Computed values

r2SCAN meta-GGA run on orthorhombic BaLaAu3 (Cmcm), (1 3 1)-oriented surface finished: work function Φ = 2.81 eV